According to HSE06 (relaxed in HSE06), interstitial H in a non-crystalline In-Ga-Zn mixed oxide (In:Ga:Zn = 1:1:4 by moles of metal) (remark: a learned potential made the glass; the activation energy is too high, to judge by measurements) has a σ(Em) for long-range migration from the deepest site, over samples, q = +1 of 0.11 eV.